DFT results

A neutral C interstitial in IrRhCu6 [P-6m2] (24-atom cell) was studied in DFT (r2SCAN), where its largest displacement of a host atom equals 0.139 Å. The (110) surface of B2 CoAl [Pm-3m] (16.1 Å film) was studied in MEAM (force field), where its surface energy σ equals 1.77 J/m2. Within DFT-PBEsol, a (110) slab of RuAl2 [I4/mmm, tetragonal] (13.3 Å film) is found to have an E_vac − EF of 4.50 eV. A zirconium dopant on a hafnium site in HfNb3C4 [R-3m, rhombohedral] (1 in 4) was studied in DFT-PBE, where its average DOS within approximately ±0.4 eV of the Fermi level equals 0.336 states/eV per atom. A (010) slab of hafnium silicate (HfSiO4) [Cmmm, orthorhombic] (16.4 Å film) was studied in DFT (r2SCAN), where its electron affinity (EA) equals 5.31 eV. NbWSe2Te2 [P-6m2, hexagonal] was studied in PBE+rVV10L (remark: doubtful), where its average DOS within approximately ±0.4 eV of the Fermi level equals 0.496 states/eV per atom. Within DFT-PBEsol, a (11-20) slab of LiVO2 [R-3m, rhombohedral] (6.9 Å film) is found to have a mean NN distance of 1.911 Å, a film thickness t from the outermost nuclear positions of 5.616 Å and a shortest interatomic distance of 1.859 Å. Within r2SCAN+rVV10, a nanosheet of rhombohedral chromium(III) chloride (1 layer) is found to have a mean NN distance of 2.346 Å, a z_max − z_min of the atomic positions of 2.671 Å and a lattice constant a of 5.967 Å.